First-principles data

When cubic boron arsenide (F-43m) (+3% (001) biaxial strain, out-of-plane dimension fixed) is calculated with GFN1-xTB (tight binding), the electron band mass is 0.39 m_0. When B2 ScAg (Pm-3m) is calculated with LDA (VWN), the N(E) within ~0.2 eV of EF is 0.860 states/eV per atom, the mean Fermi velocity ⟨vF⟩ is 4.330 10⁵ m/s, the unscreened plasma energy averaged over polarisation directions is 4.915 eV and the mean ρ0 × λ over crystal directions is 10.49 10⁻¹⁶ Ω m².